HSE06 hybrid DFT run on c-AsB, F incorporated on the As sublattice finished: distance from the F atom to its nearest neighbour, B (charge +1) = 1.41 Å, displacement of the F atom from the lattice site (charge +1) = 0.66 Å, distance from the F atom to its nearest neighbour, B (charge 0) = 1.40 Å, displacement of the F atom from the lattice site (charge 0) = 0.71 Å, distance from the F atom to its nearest neighbour, B (charge -1) = 1.39 Å, displacement of the F atom from the lattice site (charge -1) = 0.73 Å